HSE gives Sb-site Sn (Sn_Sb) (next to 3 Al and 1 Ga) in Al5As6Ga3Sb2 [Cm] (1 in every 6 substituted) (remark: doubtful) a total spin magnetic moment of the cell of 0.000 μB and a highest spin magnetic moment among all atomic sites of 0.000 μB.
WC gives Mg-site Re (Re_Mg) in wurtzite MgTe (1 in every 24 substituted) a total spin magnetic moment of the cell of 5 μB and a highest spin magnetic moment among all atomic sites of 3.694 μB.